Simulation summary

r²SCAN+rVV10 predicts that trigonal platinum telluride Pt14Te25 in P3 has a formation enthalpy of -0.4 eV per atom. DFT (r2SCAN) gives monoclinic Sr3YAlNb4SiO14 in P2_1 a K0 of 126 GPa. DFT (r2SCAN) predicts that the (010) surface plane of orthorhombic Gd7HfV7SiO32 in Fmm2 has a γ_surf of 0.4 J m-2. G0W0 from r²SCAN gives orthorhombic BeSiN2 in Pca2_1 a smallest direct bandgap in single-shot GW (G₀W₀) with spin–orbit effects of 8.03 eV and a calculated ΔEg (direct minus fundamental, SOC-corrected G0W0) of 0.37 eV. r²SCAN+rVV10 gives the (111) surface plane of cubic aluminum antimonide AlSb in Pm-3n a valence band maximum below the vacuum level of 5.2 eV. Experimentally, AlSb (phase not stated) has an ionisation energy of 5.22 eV (photothreshold). r²SCAN+D4 predicts that the (001) surface plane of triclinic lutetium telluride LuTe3 in P-1 has a γ_surf of 0.1 J m-2. DFT (r2SCAN) gives tetragonal Mn-Ir-Ga compound Mn4Ir6Ga3 in I4/mmm a maximum local magnetic moment of 3.82 μ_B, a saturation magnetization of 0.00 T, a Fermi-level spin polarization magnitude of 0.00 % and a FM stabilisation energy against the most favourable competing order of -18 meV per magnetic atom. DD-r²SCANH with spin-orbit coupling predicts that monoclinic strontium calcium aluminum nitride SrCa2Al2N4 in Cc has a calculated band gap Eg of 4.2 eV. vdW-DF-cx predicts that WAsS in R-3m has a V/N of 18 Å3/atom. DFT (r2SCAN) predicts that hexagonal nickel gallium telluride Ni3GaTe2 in P6_3/mmc has a K0 of 45 GPa. r²SCAN+rVV10 predicts that orthorhombic GeSbAsTe5 in Pnma has a crystallographic density Dx of 5.72 g cm⁻³, a formation energy with respect to competing phases of 80 meV per atom, a cohesive energy of the solid of 2.79 eV per atom and a DOS(EF) of 0.04 per eV per atom. r²SCAN+rVV10 predicts that rhombohedral thallium protactinium oxide TlPa3O8 in R-3m has a V/N of 15 Å3/atom. DFT (r2SCAN) gives orthorhombic zirconium iron silicide Zr4Fe7Si in Pnnm a modulus of rigidity of 90 GPa and a modulus of elasticity of 223 GPa. DFT (r2SCAN) gives the (100) surface plane of orthorhombic Nb-W-Ir-Pt compound Nb3WIr2Pt6 in Amm2 a γ_surf of 2.3 J m-2. r²SCAN+rVV10 gives the (51-2) surface plane of monoclinic silver zinc gallium telluride AgZnGaTe3 in Cm a γ_surf of 0.4 J m-2. the study of adsorption in HSE06+D4 (starting from r²SCAN's structures) predicts that the (001) surface of Hf17Ge18 in P21 has a N* adsorption energy ΔE_ads (hybrid DFT, HSE06+D4) of -1.15 eV. r²SCAN+rVV10 gives hexagonal actinium iodide AcI3 in P6_3/m a V/N of 42 Å3/atom. r²SCAN+rVV10 gives monoclinic strontium arsenide SrAs3 in C2/m a formation enthalpy of -0.7 eV per atom. DFT (r2SCAN) gives hexagonal tungsten ruthenium silicide WRu6Si in P-6m2 a crystallographic density Dx of 12.40 g cm⁻³, a formation energy with respect to competing phases of 162 meV per atom, a cohesive energy of the solid of 6.33 eV per atom and a DOS(EF) of 0.83 per eV per atom. DFT (r2SCAN) gives La3InHf5Se3S10 in C2/m a modulus of rigidity of 19 GPa and a modulus of elasticity of 51 GPa. DFT (r2SCAN) predicts that the (30-1) surface plane of triclinic Rb11Hg(COS)(OCN)11 in P1 (remark: perhaps lowered by a distortion) has a γ_surf of 0.2 J m-2. hybrid DFT (HSE06) gives trigonal ordered GaSe0.75S0.25 in P3m1 a calculated band gap Eg of 2.4 eV. hybrid DFT (HSE06) gives orthorhombic Zn2As2O7 in Fdd2 a calculated minimum vertical gap between the valence and conduction bands of 4.47 eV and a calculated band gap with SOC of 4.39 eV. DFT (r2SCAN) predicts that cubic Ag-Au-Al compound Ag2AuAl in F-43m has a net magnetic moment μ of 0.0 μB/atom. G0W0 from r²SCAN gives BaMg3CrO4(PO4)2 in P-3 a calculated G₀W₀ quasiparticle band gap of 5.33 eV. DFT (r2SCAN) predicts that tetragonal zirconium germanide Zr5Ge4 in P4/m has a formation enthalpy of -0.7 eV per atom. r²SCANh gives hexagonal barium zinc sulfide BaZn15S16 in P6_3mc a net magnetic moment μ of 0.0 μB/atom. DFT (r2SCAN) gives tetragonal hafnium nitride Hf12N13 in I4/m a K0 of 265 GPa. DFT (r2SCAN) predicts that rhombohedral aluminum chromium titanium oxide Al3Cr4TiO12 in R3 has a formation enthalpy of -2.8 eV per atom. optB86b-vdW predicts that Cs2AgSeCl in Cmc21 has a formation enthalpy of -1.3 eV per atom. DFT (r2SCAN) gives orthorhombic cobalt silicide Co3Si in Cmcm a maximum local magnetic moment of 1.93 μ_B, a saturation magnetization of 0.95 T, a Fermi-level spin polarization magnitude of 3 % and a FM stabilisation energy against the most favourable competing order of 47 meV per magnetic atom. DFT (r2SCAN) predicts that cubic Cs3Ge9Si14 in Pm-3 has a formation enthalpy of 0.0 eV per atom.